According to r2SCAN+D3(BJ), a sheet of boron monoselenide (2L, θ = 180°, Se atop Se) has an ionization energy of 5.74 eV.